{"formula": "tribromofluoromethane(010) surface", "sg": "Pnma, #62", "xc": "r²SCAN+rVV10", "E_surf [J/m2]": 0.1}
{"formula": "Zn3BeTe4(001) surface", "sg": "I-42m, #121", "xc": "r2SCAN", "E_surf [J/m2]": 0.5}
{"formula": "potassium metaborate(01-12) surface", "sg": "R-3c, #167", "xc": "r²SCAN+rVV10", "E_surf [J/m2]": 0.4}
{"formula": "GaTaBr8", "sg": "Cmcm", "case": "(001) surface", "xc": "r2SCAN", "E_surf [J/m2]": 0.0}
{"formula": "VNi5Cu2(114) surface", "sg": "I4/mmm, #139", "case": "no spin", "xc": "r2SCAN", "E_surf [J/m2]": 2.2}
{"formula": "Na2NiS2", "sg": "Cmc21", "case": "(021) surface, no spin", "xc": "r²SCAN+rVV10", "E_surf [J/m2]": 0.6}
{"formula": "LaGaSe2(11-1) surface", "sg": "Pm, #6", "xc": "r2SCAN", "E_surf [J/m2]": 0.6}
{"formula": "orthorhombic nickel germanide(001) surface", "sg": "Pnma, #62", "case": "no spin", "xc": "r2SCAN", "E_surf [J/m2]": 1.5}
{"formula": "RuNbO4", "sg": "Cmmm", "case": "(130) surface", "xc": "r2SCAN", "E_surf [J/m2]": 1.1}
{"formula": "barium dititanate(010) surface", "sg": "Pnma, #62", "xc": "r2SCAN", "E_surf [J/m2]": 0.8}
{"formula": "SrCaCoN2(20-1) surface", "sg": "C2/m, #12", "xc": "r2SCAN", "E_surf [J/m2]": 0.7}
{"formula": "RbAuTe(11-23) surface", "sg": "P6_3/mmc, #194", "xc": "r²SCAN+rVV10", "E_surf [J/m2]": 0.3}
{"formula": "Fe2GeSi(102) surface", "sg": "P4/mmm, #123", "case": "no spin", "xc": "r2SCAN", "E_surf [J/m2]": 1.4}
{"formula": "Lu3CuO6(1-10) surface", "sg": "P-1, #2", "xc": "r²SCAN+U", "E_surf [J/m2]": 1.0}
{"formula": "TlTiSbO6(10-12) surface", "sg": "P312, #149", "xc": "r²SCAN+U+rVV10", "E_surf [J/m2]": 1.2}
{"formula": "Mn2FeSn3", "sg": "Cmmm", "case": "(010) surface", "xc": "r2SCAN", "E_surf [J/m2]": 1.1}